DFT results

With r2SCAN meta-GGA, we obtain for GaNiMg2 in F-43m, #216 a net magnetization of 0.00 μ_B/atom. With r2SCAN+U, we obtain for CdCu2O4 in P42/mmc, #131 a net magnetization of 0.00 μ_B/atom. With HSE06 hybrid DFT, we obtain for Zr2SrBaSeS5 in Pmc21, #26 a net magnetization of 0.00 μ_B/atom. With r2SCAN meta-GGA, we obtain for Ti18Sc17N36 in C2/m, #12 a net magnetization of 0.00 μ_B/atom. With HSE06 hybrid DFT, we obtain for NbScO4 in I41md, #109 a net magnetization of 0.00 μ_B/atom. With HSE06 hybrid DFT, we obtain for SnCdCs2Te4 in C2/c, #15 a net magnetization of 0.00 μ_B/atom. With HSE06 hybrid DFT, we obtain for GeSiO4 in Cmmm a net magnetization of 0.00 μ_B/atom. With r2SCAN meta-GGA, we obtain for Ni8CuF24 in P1, #1 a net magnetization of 0.27 μ_B/atom. With r2SCAN+U, we obtain for Bi2MnTiO6 in R3 a net magnetization of 0.00 μ_B/atom. Calculations on Bi3Li4 in Pmmm, #47 with vdW-DF3-opt2 yield a net magnetization of 0.00 μ_B/atom. Calculations on MnF4 in I41md, #109 with r2SCAN+U yield a net magnetization of 0.60 μ_B/atom. With r2SCANh, we obtain for NaCaBiTi3O3F12 in Cc a net magnetization of 0.00 μ_B/atom.